Simulation summary

[r²SCAN] FePt2Au (R-3m): intensity reflection coefficient at 450 nm = 56 %, intensity reflection coefficient at 550 nm = 65 %, intensity reflection coefficient at 633 nm = 69 %, intensity reflection coefficient at 650 nm = 69 %